{"formula": "diffusion of the pair of substitutional Cl and a vacancy on Ni sites along the Σ3 (111)[1-10] symmetric tilt grain boundary in CsCl-type NiAl", "xc": "RPBE", "remark": "not checked against measurements", "segregation energy referenced to the identical defect in bulk NiAl (negative values favor segregation) [eV]": -2.12}
{"formula": "freestanding (001)-oriented Hf₀.₅Zr₀.₅O₂ thin film 6 cation layers thick, cut from the ferroelectric orthorhombic Pca2_1 phase", "case": "polar axis c, Hf and Zr in alternate planes, with 1 × (Cl⁻ added on the positive face and H⁺ added on the negative face) per 26 Å² cell", "xc": "LDA on r2SCAN+rVV10 geometries", "remark": "not checked against measurements", "surface energy per unit area (mean of both faces, relative to the crystal and free HCl at 0 K) [J/m2]": 1.22, "formation energy relative to monoclinic P21/c bulk and gas-phase HCl at 0 K [meV per cation]": 379.6, "bulk energy difference ΔE, parent phase minus monoclinic (P21/c) phase [meV per cation]": 43.9}
{"formula": "diamond cubic Si", "sg": "Fd-3m", "case": "Pt on Si's site next to interstitial Na, net spin 1 μB at charge 0 and 0 μB at charge -1", "xc": "DD-r2SCAN", "remark": "the spin is unsure; such barriers missed their lab check, and real ones can be far lower", "ΔEb for electron capture, q = 0 (classical, from potential energy curves along the configuration coordinate) [eV]": 0.04, "Marcus barrier for electron capture in charge state 0 [eV]": 0.03, "ΔEb for h⁺ capture (Marcus), initial charge state -1 [eV]": 1.13}
{"formula": "diamond (C)", "case": "point defect H_C, charge +1, H relaxed off the site, no free-carrier scattering", "xc": "r2SCAN + T-matrix and Boltzmann transport", "remark": "this method missed its lab check on dopants that give free carriers", "phonon thermal conductivity at 300 K and a defect density of 1 × 10¹⁷ cm⁻³ [W m-1 K-1]": 2330, "κ_lat(300 K) at a defect concentration of 1×10¹⁸ cm⁻³ [W m-1 K-1]": 2210, "phonon contribution to the thermal conductivity at 300 K with 1 × 10¹⁹ defects per cm³ [W m-1 K-1]": 1580, "lattice heat conductivity for 1 × 10²⁰ defects per cubic centimetre at 300 K [W m-1 K-1]": 667, "lattice thermal conductivity at 300 K for a defect concentration of 1 × 10²¹ cm⁻³ [W m-1 K-1]": 236}
{"formula": "bare Mo(110) surface", "case": "reaction Mo(NtBu)2(NMe2)2 → Mo(NtBu)2(NMe2)* + NMe2* (Mo(NtBu)2(NMe2)2 = bis(tert-butylimido)bis(dimethylamido)molybdenum) at a full inhibitor layer of acetylacetone (enol) (bound by Hacac → C5H7O2* + ½ H2; 3.3 per nm²), less one molecule per cell,, 1.54 nm² cell", "xc": "r2SCAN+rVV10", "smaller reactive Mo-N separation at the transition state [Å]": 2.63, "reacting Mo-N distance at the transition state (longer of two) [Å]": 2.74, "distance between the two reacting molybdenum atoms at the transition state [Å]": 4.26}
{"formula": "interstitial H in amorphous Sn-Zn oxide (Sn:Zn = 1:2)", "case": "charge +1, as a hydroxyl whose O is bonded to Zn at 2.04 Å, Zn at 2.06 Å, Sn at 2.29 Å, with the next O 2.22 Å from H", "xc": "r²SCAN", "remark": "a learned potential made the glass; this method's wavenumbers just missed their lab check", "O-H stretching frequency in the harmonic approximation [cm-1]": 3560, "O-H bond length [Å]": 0.977, "Bader atomic charge of H [e]": 0.59}
{"formula": "a-Ga₂O₃", "case": "Ga atom (bonded to 4 O at 1.83 to 1.90 Å) (the higher in coupling of 2 such), defect-free, quenched sample 1", "xc": "LAK on r2SCAN geometries", "remark": "such values missed their lab check; a learned potential made the glass", "⁷¹Ga C_Q [MHz]": -20.2}
{"formula": "Al", "sg": "Fm3̄m", "case": "under a constant hydrostatic pressure of 8 GPa, in tension along [100], other stresses relaxed, stress and strain counted from the hydrostatic state", "xc": "r²SCAN", "remark": "past the first instability in r2SCAN", "deformation enthalpy at 17.5% elongation [meV/atom]": 151.9, "deformation enthalpy at 20% elongation [meV/atom]": 190.6, "deformation enthalpy at 22.5% elongation [meV/atom]": 232.2, "deformation enthalpy at 25% elongation [meV/atom]": 276.3, "deformation enthalpy at 27.5% elongation [meV/atom]": 322.2, "deformation enthalpy at 30% elongation [meV/atom]": 369.4}
{"formula": "the gas-phase dissociative ionization e⁻ + PtBr4 → PtBr3 + Br⁺ + 2 e⁻", "xc": "CCSD(T)//ωB97X-D3(BJ)", "remark": "not checked against measurements; a ground state's spin is unsure", "Eth (thermochemical, 0 K) [eV]": 13.08}
{"formula": "the gas-phase dissociative electron attachment e⁻ + SiHCl2Br → SiHClBr⁻ + Cl", "xc": "B2GP-PLYP-D3(BJ)//ωB97X-D3(BJ)", "remark": "not checked against measurements", "Eth (thermochemical, 0 K) [eV]": 2.23}
{"formula": "beta-ZrNiH", "sg": "Cmcm", "case": "r2SCAN structure, axes a < c < b", "xc": "GGA-PBEsol", "resistivity–mean free path product for transport along a, constant-λ approximation [×10⁻¹⁶ Ω m²]": 7.15, "ρ₀λ product along b (constant mean free path approximation) [×10⁻¹⁶ Ω m²]": 29.9, "(ρ₀λ)_c, constant mean free path [×10⁻¹⁶ Ω m²]": 8.75, "resistivity scaling figure of merit ρλ (constant-λ approximation, from orientation-averaged σ) [×10⁻¹⁶ Ω m²]": 10.4}
{"formula": "fluorinated wurtzite ZnO(0001), with 5.6 bridging F per nm²", "case": "etch step *ZnF2 + HCl(g) → *ZnF2-Cl + H (on 1 F) (HCl splitting its H-Cl bond), 1.08 nm² cell", "xc": "RPBE//r2SCAN+rVV10", "remark": "not checked against measurements; other bonds change too; the polar slab has an unscreened field; the product isn't quite the equation's", "relative energy of the product (separated reactants = 0) [eV]": -0.53}
{"formula": "a-SiO₂/a-InGaZnO₄ stack", "case": "O atom (bonded to 2 Ga at 1.84 to 1.85 Å and 1 In at 2.37 Å; 1.9 Å from the defect's centre; 3.8 Å into the amorphous InGaZnO4 from the interface) at a Ga vacancy with added H (charge 0; 2.8 Å into the amorphous InGaZnO4 from the interface) in a stack", "xc": "r2SCAN ΔSCF on HSE06 geometries", "remark": "atoms' shifts narrowly missed their lab check; one small model of the interface; includes a wider rearrangement of the stack", "O 1s BE shift (reference: mean peak position inside the amorphous InGaZnO₄, defect absent) [eV]": -0.05}
{"formula": "amorphous indium gallium zinc oxide with an atomic ratio of In:Ga:Zn = 1:3:2", "case": "Ga atom (neighbours O at 1.82, 1.82 and 1.83 Å; H at 1.69 Å; nearest metal Zn at 2.97 Å; 1.69 Å from the defect) at an O vacancy holding one H (charge +1; as H on metal; the missing O was bonded to 2 In, 1 Ga and 1 Zn; nearest metals Ga at 1.7 Å, In at 2.1 Å, In at 2.6 Å, Zn at 2.6 Å and Ga at 3.7 Å)", "xc": "LAK on r2SCAN geometries", "remark": "such values missed their lab check; a learned potential made the glass", "⁷¹Ga C_Q [MHz]": 17.7, "electric field gradient asymmetry parameter": 0.28}
{"formula": "Mg-Nb co-doped h-BN-like GaN (25% Mg, 12.5% Nb of cation sites), constrained to be planar", "case": "stress-free, one quasi-random Ga30Mg12Nb6N48 cell", "xc": "r2SCAN+rVV10", "effective coordination of N atoms": 4.1, "average bond distance of N to its bonded neighbors [Å]": 2.013}
{"formula": "a free-standing (110) film of 6 cation layers cut from tetragonal (P42/nmc) ZrO2", "case": "indexed on a 3.6 × 3.6 × 5.2 Å cell, at -3% biaxial strain, bare", "xc": "HSE06 on r2SCAN+rVV10 geometries", "remark": "not checked against measurements; it may have no barrier to the lower form; only metastable; the k-mesh can miss a band edge", "mean electron affinity χ of the two faces, referenced to the bulk conduction band minimum [eV]": 3.51}
{"formula": "cleavage of the Si–Si bond in the Si cluster model SiF₃-Si(SiH₃)₃ by aqueous OH⁻", "case": "3 further explicit waters, etchant at 1 mol/L, associative path", "xc": "ωB97M-V/SMD//B3LYP-D4", "remark": "this method missed its lab check", "ΔGPC relative to isolated reactants (T = 25 °C) [kJ/mol]": -169.5}
{"formula": "the gas-phase abstraction HfCl4 + CH3 → HfCl3 + CH3Cl", "xc": "ωB97X-D3(BJ)", "molar activation entropy from infinitely separated reactants along the doublet reaction path at 1 bar and 298 K [J/(mol K)]": -117.7, "change in zero-point energy on going from the free reactants to the doublet transition state [kJ/mol]": 15.1}
{"formula": "gas-phase reaction PtF6 → PtF5 + F", "xc": "a collision-limit estimate on ωB97M(2)//PBE0-D3(BJ)", "remark": "not checked against measurements; the functionals disagree widely; spin-orbit coupling is treated only roughly", "upper-bound log10 k(p→∞) at 200 °C, with k in s⁻¹": -3.4, "upper-bound log10 k(p→∞) at 300 °C, with k in s⁻¹": 0.4, "upper-bound log10 k(p→∞) at 400 °C, with k in s⁻¹": 3.0}
{"formula": "4H-SiC", "case": "P_C-v_Si complex, on the hexagonal site of C and the quasi-cubic site of Si, net spin 1 μB at charge -2 and 0 μB at charge -3, in a metastable form at charge -3", "xc": "DD-r2SCAN", "remark": "the same atoms are lower as another defect; such values missed their lab check", "Eem for electron capture at q = -2 (vertical, if radiative) [eV]": 0.20, "vertical absorption energy for exciting an electron from the defect at charge -3 to the conduction band [eV]": 0.87, "vertical optical emission energy, defect to valence band, charge -3 before capture [eV]": 2.63, "vertical hole photoionization energy of the defect in charge state -2 [eV]": 3.30}
{"formula": "interstitial H in the near-interface region of the Al₂O₃/Al₀.₂₅Ga₀.₇₅N(0001) system", "case": "1.2 Å into the amorphous Al2O3 from interface 1, the Ga face, (0001), of Al0.25Ga0.75N against Al2O3, bonded to 1 O at charge +1, bonded to 1 Al at charge -1", "xc": "TASK", "remark": "one site in one model; shallow levels aren't counted; its depth differs with its charge", "stable defect charge at EF − EV = 0, with EV that of Al₀.₂₅Ga₀.₇₅N [e]": 1, "q(EF = E_CBM), Al₀.₂₅Ga₀.₇₅N [e]": -1}
{"formula": "α-quartz SiO2", "sg": "P3221", "case": "C on O's site next to Mg on Si's site, charge 0, spin 1, about C1 symmetry, nucleus: O with 2 Si at 1.61 to 1.62 Å, 2.84 Å from the atom with the most spin", "xc": "PBEsol on HSE06 geometries", "remark": "the ground state is unsure", "¹⁷O A_iso [MHz]": -6.33, "electron–nuclear dipolar coupling constant T for ¹⁷O (A∥ = A_iso + 2T) [MHz]": -3.23, "¹⁷O quadrupole coupling constant [MHz]": -4.74, "site spin magnetisation (Voronoi-cell integration) [electrons]": 0.046}
{"formula": "pristine Co(0001)", "case": "C atom (bonded to 3 H and S) of intact adsorbed MeSH, coverage 1.19 per nm²", "xc": "r2SCAN ΔSCF on r2SCAN+rVV10 geometries", "remark": "not checked against measurements; at best metastable, as a reacted form is lower", "core-level C 1s binding-energy shift (relative to C bonded to 3 H and S in gaseous MeSH, after adding the adsorbate-free surface's work function) [eV]": -1.51, "initial-state part of the C 1s shift (relative to C bonded to 3 H and S in gaseous MeSH, after adding the adsorbate-free surface's work function) [eV]": 1.46, "final-state (screening) part of the C 1s shift (relative to C bonded to 3 H and S in gaseous MeSH, after adding the adsorbate-free surface's work function) [eV]": -2.97}
{"formula": "gas-phase dissociative electron attachment e⁻ + IrMe(CO)4 → IrMe(CO)3⁻ + CO", "xc": "ωB97M-V//ωB97X-D3(BJ)", "remark": "not checked against measurements", "Eth (thermochemical, 0 K) [eV]": -0.35}